Crystal; Space group; System; Functional; Remark; Result
(101)-oriented alpha-cristobalite SiO2 with 4.9 Q3 Si-OH surface sites per nm²; -; band of the symmetric C-H stretch of CH3 bonded to Ga (2 modes per cell) at the reacting site after the step Hf-O-H* + GaMe3 → Hf-O-GaMe2* + CH4 (earlier: HfCl4 binds at O-H and loses Cl as HCl, then H2O replaces the grafted group's Cl with OH, releasing HCl (three times)), 1.6 nm² cell; r2SCAN+rVV10; "not checked against measurements; the product may have lower forms"; IR intensity per cell with the field normal to the surface 12 km/mol
adsorbed copper cluster of 2 atoms on clean monoclinic WO3(001); -; unreacted with the surface; GGA-PBEsol; "the same calculation in r2SCAN+rVV10 missed its lab check; the two forms lie at unlike depths, so it's no preference of shape"; flat-lying to heaped or upright conversion energy 2.07 eV
HfZrO4; Pc, no. 7; tantalum substituting for hafnium (Ta_Hf), net spin 2 μB at charge -1 and 1 μB at charge -2; HISS; "one charge is never the lowest (negative U); the host also self-traps holes; such values missed their lab check"; vertical emission energy for radiative hole capture at charge state -2 4.37 eV
the gas-phase protolysis TiCl3I + HI → TiCl2I2 + HCl; -; -; transition-state theory with Eckart tunneling on PW6B95-D3(BJ)//ωB97X-D3(BJ); the same calculation in ωB97M-V missed its lab check on rates; "log₁₀[k∞(100 °C)/(cm³ molec⁻¹ s⁻¹)] -21.7; log₁₀[k∞(200 °C)/(cm³ molec⁻¹ s⁻¹)] -19.9; log₁₀[k∞(300 °C)/(cm³ molec⁻¹ s⁻¹)] -18.6; log₁₀[k∞(400 °C)/(cm³ molec⁻¹ s⁻¹)] -17.8"